HSE06+D3(BJ) run on InGa5S6 [P3m1] finished: calculated widest gap near the Fermi level = 2.215 eV, calculated gap between filled and empty levels = 2.215 eV
r²SCAN run on CdTe [Pnma], (001) surface, 15.3 Å film finished: ionization potential = 5.51 eV [experiment: CdTe (phase not stated): ionisation energy 5.78 eV (p-type, quoted as hole affinity)]
HSE12s run on (010)-oriented MgTi₅N₆ surface [C2/m, No. 12], 8.9 Å thick layer (remark: doubtful: it includes the strain energy of another functional's geometry) finished: surface energy = 3.49 J/m²
DD-RSH-CAM run on zincblende zinc telluride, Si_Te, 1/16 substitution (remark: doubtful) finished: net spin moment of the cell = 0.250 μB, largest spin moment on one atom = 0.040 μB
HSE06 run on Ti2GaN [P63/mmc], Bi substituting for Ti, 1 in 16 finished: density of states within about 0.4 eV of the Fermi level = 0.341 states/eV per atom
PBEsol run on (100)-oriented KCaBrI₂ surface [P2₁/m, No. 11], 17.5 Å thick layer finished: ionization potential = 6.44 eV
HSE12 run on (101̄0)-oriented Mg₃RhPt₂In₃ surface [P6̄2m, No. 189], 20.0 Å thick layer finished: calculated band gap = 0.00 eV
B3LYP run on calcium pyrotantalate [Fd3̄m, No. 227], Cu_Ta, 1/8 substitution (remark: doubtful) finished: calculated widest gap near the Fermi level = 2.379 eV, net spin moment of the cell = 0.000 μB, largest spin moment on one atom = 0.538 μB